Computed values

Task: estimate the DFT-r2SCAN result for a (001) slab of chromium monoboride (CrB) (thickness ≈ 9 Å, Nb substituted for the outermost Cr).
Answer: DOS near EF (about ±0.2 eV) 0.628 states/eV per atom

Q: What does DFT-PBE give for a (100) slab of NiPdGeSi (Pmn2_1) (5.0 Å thick)?
A: The DOS near EF (about ±0.2 eV) is 0.395 states/eV per atom.

Q: What does DFT-r2SCAN give for a (100) slab of Cu2CaSi2 (I4/mmm) (6.1 Å thick)?
A: The DOS near EF (about ±0.2 eV) is 0.316 states/eV per atom.

Task: estimate the PW91 result for the (110) surface of InBi (F-43m) (19.4 Å film) (remark: doubtful).
Answer: DOS near EF (about ±0.2 eV) 0.053 states/eV per atom

Task: estimate the DFT-PBEsol result for a (11-20) slab of Al4ZnPd (R-3m) (4.2 Å thick).
Answer: DOS near EF (about ±0.2 eV) 0.489 states/eV per atom

Task: estimate the DFT-r2SCAN result for MgTi (Pm-3m).
Answer: DOS near EF (about ±0.2 eV) 0.757 states/eV per atom and Fermi velocity averaged over the Fermi surface 2.309 10⁵ m/s

Task: estimate the DFT-PBEsol result for a (100) slab of ordered Zr0.5Ti0.5Si (Pmn2_1) (7.4 Å thick).
Answer: DOS near EF (about ±0.2 eV) 0.610 states/eV per atom

Task: estimate the DFT (LDA) result for a (0001) slab of Ni3Co (P6_3/mmc) (4.0 Å thick).
Answer: DOS near EF (about ±0.2 eV) 1.570 states/eV per atom, electron spin polarization in an energy window around EF -77.64 % and largest local spin magnetic moment μ_spin 1.763 Bohr magnetons

Q: What does DFT-PBEsol give for AlB2-type titanium diboride?
A: The DOS near EF (about ±0.2 eV) is 0.125 states/eV per atom.

Q: What does vdW-DF-cx give for the (010) surface of PbCrO4 (Cmmm) (13.4 Å film)?
A: The DOS near EF (about ±0.2 eV) is 0.419 states/eV per atom, the electron spin polarization in an energy window around EF is 87.96 % and the largest local spin magnetic moment μ_spin is 2.076 Bohr magnetons.

Q: What does DFT-PBE give for the (111) surface of L12 NbCo3 (Pm-3m) (4.1 Å film)?
A: The DOS near EF (about ±0.2 eV) is 1.933 states/eV per atom.

Task: estimate the DFT-PBE result for a (11-20) film of SrGaAl (about 11 Å thick, with Cd for the outermost Al).
Answer: DOS near EF (about ±0.2 eV) 0.721 states/eV per atom

Task: estimate the DFT (LDA) result for a (001) film of HfTa2Ge2Si4 (about 13 Å thick (on the ordered crystal's own axes), with Ga for the outermost Si).
Answer: DOS near EF (about ±0.2 eV) 0.448 states/eV per atom

Task: estimate the DFT-PBE result for a (100) slab of ordered Ta0.5Nb0.5C (C2/m) (9.0 Å thick) (remark: doubtful).
Answer: DOS near EF (about ±0.2 eV) 0.348 states/eV per atom

Q: What does DFT-r2SCAN give for a (10-10) slab of ZrHf2CN2 (P-3m1) (5.6 Å thick)?
A: The DOS near EF (about ±0.2 eV) is 0.417 states/eV per atom.

Q: What does DFT-PBE give for Ga2NP (P3m1)?
A: The DOS near EF (about ±0.2 eV) is 0.083 states/eV per atom.

Task: estimate the r2SCAN+rVV10 result for a (11-20) slab of Zn4AuY (P6/mmm) (6.6 Å thick) (remark: doubtful).
Answer: DOS near EF (about ±0.2 eV) 0.569 states/eV per atom

Task: estimate the PBE+D3(BJ) result for niobium(IV) sulfide (NbS2) (P6_3/mmc).
Answer: DOS near EF (about ±0.2 eV) 0.850 states/eV per atom

Task: estimate the DFT (LDA) result for a (100) slab of VMnO4 (Cmmm) (9.4 Å thick).
Answer: DOS near EF (about ±0.2 eV) 0.486 states/eV per atom, electron spin polarization in an energy window around EF -6.79 % and largest local spin magnetic moment μ_spin 2.541 Bohr magnetons

Q: What does DFT (LDA) give for the (010) surface of ScGe (Cmcm) (15.2 Å film)?
A: The DOS near EF (about ±0.2 eV) is 0.569 states/eV per atom.

Task: estimate the DFT (LDA) result for Sr2AuC (Cmcm).
Answer: DOS near EF (about ±0.2 eV) 0.704 states/eV per atom

Task: estimate the DFT (LDA) result for a (110) slab of ordered W0.5Mo0.5N (Pmm2) (7.0 Å thick).
Answer: DOS near EF (about ±0.2 eV) 0.602 states/eV per atom

Task: estimate the DFT-PBE result for a (11-20) slab of InNbTiC (P-6m2) (6.3 Å thick).
Answer: DOS near EF (about ±0.2 eV) 0.624 states/eV per atom

Task: estimate the DFT-PBE result for the (100) surface of Pd2InSb (Pmn21) (3.9 Å film).
Answer: DOS near EF (about ±0.2 eV) 0.689 states/eV per atom